Simulation summary

Calculations on CaLaRhCu (Amm2, orthorhombic) with GGA-PBEsol yield a volume of 22.6 Å³/atom.

With r2SCAN+rVV10, we obtain for FeCoGe₄ (Cmmm, orthorhombic) a density of states within about 0.4 eV of the Fermi level of 0.240 states/eV per atom, a spin polarisation near the Fermi level of 68.73 % and a largest spin moment on one atom of 0.810 μB.

Calculations on ordered In₀.₅Al₀.₅P₀.₅Sb₀.₅ (R3m, rhombohedral) with GGA-PBEsol yield a volume of 27.1 Å³/atom.

With r²SCAN, we obtain for In₂GaSb₂As (P3m1, trigonal) a density of 5.545 g/cm³, a mean distance to the nearest neighbour of 2.643 Å, a lattice constant a of 4.431 Å, a lattice constant c of 10.88 Å and a mean distance from the Sb site to its 4 nearest neighbours of 2.760 Å.

Calculations on Ni₆Zn₂C (Fm3̄m, cubic) with GGA-PBEsol (remark: doubtful) yield an electron-phonon coupling constant λ of 0.059 and an electrons' mean free path at 300 K of 33.32 nm.

Calculations on MgC₂ (magnesium acetylide) (C2/m, monoclinic) with DFT-LDA yield a volume of 11.6 Å³/atom.

With SevenNet-l3i5 (machine-learned potential), we obtain for Lu₂Pt₂Al (Immm, orthorhombic) a bulk modulus of 117 GPa.

With HISS, we obtain for SnCd₄Se₂Te₃ (R3m, rhombohedral) a calculated band gap of 0.00 eV.

Calculations on MgCdHgS₃ (Cm, monoclinic) with r²SCAN yield a hole mass (harmonic mean over directions) of 0.428 m_e.

Calculations on Zr₂C (dizirconium carbide) (P3̄1m, trigonal) with r²SCAN yield a density of 6.323 g/cm³, a mean distance to the nearest neighbour of 2.322 Å, a lattice constant a of 5.740 Å, a lattice constant c of 5.369 Å and a mean distance from the Zr site to its 3 nearest neighbours of 2.330 Å.

Calculations on Ta₅Nb (Cmmm, orthorhombic) with r²SCAN (remark: without LO-TO splitting) yield a highest zone-center phonon of 192 cm-1.

With EV93, we obtain for NiZrF6 (R-3m) (on the lattice of PdZrF6) a largest spin moment on one atom of 1.780 μB.

Calculations on TaSi₅C₆ (P3m1, trigonal) with PET-OMAD-S (machine-learned potential) (remark: doubtful: the cell is unstable against strain in DFT) yield an elastic constant C44 of 51.97 GPa, a Poisson's ratio (Hill average) of 0.289, a longitudinal speed of sound in a polycrystal of 8.339 km/s, a transverse speed of sound in a polycrystal of 4.539 km/s and an elastic Debye temperature of 678.2 K.

Calculations on LaSbO₄ (lanthanum orthoantimonate) (C2/c, monoclinic) with GGA-PBEsol (remark: without LO-TO splitting) yield a highest zone-center phonon of 708 cm-1.

Calculations on KBeSb (P-6m2) with HSEsol yield a calculated smallest direct gap of 1.719 eV and a hole mass (harmonic mean over directions) of 0.301 m_e.

With r²SCAN, we obtain for Rh4GaAl3 (P4/mmm) a density of states within about 0.2 eV of the Fermi level of 0.292 states/eV per atom.